First-principles data

Compound	Symmetry	Case	Theory	Remark	E_form [eV atom⁻¹]	experiment
Bi2ScFeO6	R3	1 + 1 superlattice	PBE	-	-1.75	-
Cs2Ta2Se3S3	P3m1	2 + 2 superlattice	PBE	doubtful: it includes the strain energy of another functional's geometry	-1.08	-
SbNbC2	-	sheet	PBE+D3(BJ)	-	0.73	-
Pb₂CSn	P3m1, trigonal	-	PET-OMAD-S (machine-learned potential)	-	0.80	-
ZnMgCd₂S₂Se₂	P3m1, trigonal	(2,2) superlattice	MACE-MPA-0 (machine-learned potential)	-	-0.83	-
NbTaY₂O₈	P4̄m2, tetragonal	(1,1) superlattice	optB88-vdW	doubtful: it includes the strain energy of another functional's geometry	-3.44	-
VHfCN	P4/mmm, tetragonal	-	PET-OMat-S (machine-learned potential)	-	-0.96	-
SnTiBiLiO₆	R3, rhombohedral	(1,1) superlattice	LDA	doubtful: it includes the strain energy of another functional's geometry	-2.30	-
W₂Ti₂CN	Imm2, orthorhombic	-	AM05	doubtful: it includes the strain energy of another functional's geometry	-0.60	-
GaInAg₂Se₄	P222₁, orthorhombic	(2,2) superlattice	SevenNet-0 (machine-learned potential)	-	-0.44	-
Al3Ga3P2As2Sb2	Pc	2 + 2 superlattice	PBE	doubtful: it includes the strain energy of another functional's geometry	-0.30	-
W₂Nb	Fmmm, orthorhombic	-	PBEsol	-	-0.06	-
ordered AlSb₀.₂₅As₀.₇₅	P3m1, trigonal	-	MS2	doubtful: it includes the strain energy of another functional's geometry	-0.47	-
BiPd₄As₂PBr₄	P1, triclinic	(1,1) superlattice	PW91	doubtful: it includes the strain energy of another functional's geometry	-0.22	-
RhCo	P4/nmm, tetragonal	(4,4) superlattice	PET-OMat-S (machine-learned potential)	-	0.05	-
ZrHfN	P4̄2₁m, tetragonal	(2,2) superlattice	SevenNet-l3i5 (machine-learned potential)	-	-1.26	-
MoTaS₄	Cm, monoclinic	-	rVV10	-	-1.06	-
ReWP₂	Pmm2, orthorhombic	-	revPBE	doubtful: it includes the strain energy of another functional's geometry	-0.21	-
ScGaN2	P3m1	-	PBEsol	-	-1.12	-
Ta2W2GeSi7	Imm2	1 + 1 superlattice	SevenNet-l3i5 (machine-learned potential)	-	-0.30	-
Cd₂SeSO₈	Amm2, orthorhombic	(1,1) superlattice	LDA	doubtful: it includes the strain energy of another functional's geometry	-1.37	-
anti-CdI2-type silver subfluoride	-	-	SevenNet-0 (machine-learned potential)	-	-0.70	formation enthalpy = -211 kJ/mol (298.15 K)
GaAgSeTe	P3m1, trigonal	-	PET-OMat-S (machine-learned potential)	-	-0.15	-
Pd₄LaSrGe₄	Pmmn, orthorhombic	(2,2) superlattice	PET-OMat-S (machine-learned potential)	-	-0.78	-